Simulation summary

Crystal	Space group	System	measured	Method	Remark	Result
Sc3Mn2Ag	P4/mmm	-	-	PBEsol	-	ρ_calc 5.776 g/cc; average nearest-neighbor distance ⟨d_NN⟩ 2.766 Å; unit-cell edge length a 3.136 Å; cell length c 10.31 Å; Sc-site bond distance averaged over the first neighbor shell 2.844 Å
Rh5NiCu4	P3m1	-	-	PBEsol	-	ρ_calc 10.94 g/cc; average nearest-neighbor distance ⟨d_NN⟩ 2.563 Å; unit-cell edge length a 2.622 Å; cell length c 21.10 Å; ⟨d⟩ from the Rh site to its 12 NNs 2.627 Å
URhP2	P4/nmm	-	-	PBEsol	-	ρ_calc 10.44 g/cc; average nearest-neighbor distance ⟨d_NN⟩ 2.593 Å; unit-cell edge length a 3.790 Å; cell length c 8.925 Å; ⟨d⟩ from the Rh site to its 4 NNs 2.450 Å
Ca4SbBr5	C2/m	-	-	HSE06	-	ρ_calc 3.303 g/cc; average nearest-neighbor distance ⟨d_NN⟩ 2.970 Å; unit-cell edge length a 18.72 Å; b-axis lattice constant 4.378 Å; cell length c 8.639 Å; interaxial angle β in the conventional cell 104.6 deg
Ca4BiTe2Br	Cmme	-	-	HSE06	-	ρ_calc 4.505 g/cc; average nearest-neighbor distance ⟨d_NN⟩ 3.134 Å; unit-cell edge length a 9.058 Å; b-axis lattice constant 12.66 Å; cell length c 9.061 Å
Na2TaBiSe6	R-3	-	-	PBEsol	-	ρ_calc 5.854 g/cc; average nearest-neighbor distance ⟨d_NN⟩ 2.636 Å; unit-cell edge length a 7.520 Å; cell length c 15.81 Å; ⟨d⟩ from the Se site to its 3 NNs 2.756 Å
CrHgO2	R-3m	-	-	r2SCAN	-	ρ_calc 8.905 g/cc; average nearest-neighbor distance ⟨d_NN⟩ 2.112 Å; unit-cell edge length a 2.935 Å; cell length c 21.34 Å; ⟨d⟩ from the Hg site to its 2 NNs 2.581 Å
Ti2WC2	P4/mbm	-	-	PBEsol	doubtful	ρ_calc 9.748 g/cc; average nearest-neighbor distance ⟨d_NN⟩ 2.087 Å; unit-cell edge length a 5.723 Å; cell length c 3.158 Å; C-site bond distance averaged over the first neighbor shell 1.763 Å
Cd3Zn	Fm-3m	-	-	PBEsol	-	ρ_calc 8.428 g/cc; average nearest-neighbor distance ⟨d_NN⟩ 2.953 Å; unit-cell edge length a 6.821 Å; ⟨d⟩ from the Cd site to its 8 NNs 2.953 Å
HfW2VO8	C222	-	-	r2SCAN	doubtful: a missing or small moment may come from starting with too little spin, or none	ρ_calc 8.838 g/cc; average nearest-neighbor distance ⟨d_NN⟩ 1.961 Å; unit-cell edge length a 5.604 Å; b-axis lattice constant 8.652 Å; cell length c 5.619 Å; ⟨d⟩ from the W site to its 6 NNs 2.006 Å
Cu6AlSn	P-6m2	-	-	r2SCAN	-	ρ_calc 8.380 g/cc; average nearest-neighbor distance ⟨d_NN⟩ 2.580 Å; unit-cell edge length a 5.314 Å; cell length c 4.270 Å; ⟨d⟩ from the Al site to its 12 NNs 2.644 Å
Pt7Co	I4/mmm	-	-	PBEsol	not the ground state	ρ_calc 20.27 g/cc; average nearest-neighbor distance ⟨d_NN⟩ 2.742 Å; unit-cell edge length a 5.487 Å; cell length c 7.753 Å; ⟨d⟩ from the Pt site to its 12 NNs 2.743 Å
Al2S3	C2/c	-	Al2S3 (β, disordered-vacancy wurtzite type, P63mc): density = 2.495 g/cm³	r2SCAN	-	ρ_calc 2.794 g/cc; average nearest-neighbor distance ⟨d_NN⟩ 2.339 Å; unit-cell edge length a 6.106 Å; b-axis lattice constant 10.44 Å; cell length c 5.933 Å; interaxial angle β in the conventional cell 109.2 deg
V2MoS6	P-6m2	-	-	r²SCAN+rVV10	-	ρ_calc 3.936 g/cc; average nearest-neighbor distance ⟨d_NN⟩ 2.372 Å; unit-cell edge length a 3.174 Å; cell length c 18.87 Å; ⟨d⟩ from the S site to its 3 NNs 2.372 Å
Ru7Co	P-6m2	-	-	r2SCAN	-	ρ_calc 11.99 g/cc; average nearest-neighbor distance ⟨d_NN⟩ 2.611 Å; unit-cell edge length a 2.694 Å; cell length c 16.89 Å; ⟨d⟩ from the Co site to its 12 NNs 2.630 Å
PuGa2	P6/mmm	-	density = 9.77 g/cm³ (AlB2 type, X-ray), a = 4.248, c = 4.107 Å (AlB2 type)	PBEsol	-	ρ_calc 10.97 g/cc; average nearest-neighbor distance ⟨d_NN⟩ 2.763 Å; unit-cell edge length a 4.509 Å; cell length c 3.297 Å; ⟨d⟩ from the Ga site to its 3 NNs 2.603 Å
alpha-CF4	-	at 2 GPa	-	HSE06+D3	-	ρ_calc 2.576 g/cc; average nearest-neighbor distance ⟨d_NN⟩ 1.324 Å; minimum first-shell coordination distance d_min of C 1.323 Å; first-shell C bond distance (max.) 1.324 Å
MgMn4Ga3	R-3m	-	-	r2SCAN	-	ρ_calc 6.283 g/cc; average nearest-neighbor distance ⟨d_NN⟩ 2.618 Å; unit-cell edge length a 4.385 Å; cell length c 21.58 Å; Mn-site bond distance averaged over the first neighbor shell 2.790 Å
Zn2SeTe	R3m	R3m order with 38% unlike pairs	-	HSE06	-	ρ_calc 5.386 g/cc; average nearest-neighbor distance ⟨d_NN⟩ 2.523 Å; unit-cell edge length a 4.190 Å; cell length c 82.07 Å
δ-TaN	Fm-3m	-	density = 15.6 g/cm³ (δ, fcc), a = 4.336 Å (δ, NaCl type, 298 K)	PBEsol	-	ρ_calc 15.41 g/cc; average nearest-neighbor distance ⟨d_NN⟩ 2.190 Å; unit-cell edge length a 4.380 Å; ⟨d⟩ from the Ta site to its 6 NNs 2.190 Å
Ge2SnSeTe2	Immm	-	-	PBEsol	-	ρ_calc 6.387 g/cc; average nearest-neighbor distance ⟨d_NN⟩ 2.898 Å; unit-cell edge length a 4.185 Å; b-axis lattice constant 5.913 Å; cell length c 12.57 Å; ⟨d⟩ from the Ge site to its 6 NNs 2.922 Å
YSc2InP	P4/mmm	-	-	r2SCAN	-	ρ_calc 4.282 g/cc; average nearest-neighbor distance ⟨d_NN⟩ 2.691 Å; unit-cell edge length a 4.917 Å; cell length c 5.206 Å; ⟨d⟩ from the P site to its 6 NNs 2.507 Å
LiIn7	Fm-3m	-	-	r2SCAN	-	ρ_calc 6.781 g/cc; average nearest-neighbor distance ⟨d_NN⟩ 3.274 Å; unit-cell edge length a 9.260 Å; ⟨d⟩ from the Li site to its 12 NNs 3.274 Å
Ga2Bi2Se5	P-3m1	-	-	r²SCAN+rVV10	-	ρ_calc 6.985 g/cc; average nearest-neighbor distance ⟨d_NN⟩ 2.792 Å; unit-cell edge length a 4.048 Å; cell length c 15.95 Å; ⟨d⟩ from the Ga site to its 6 NNs 2.762 Å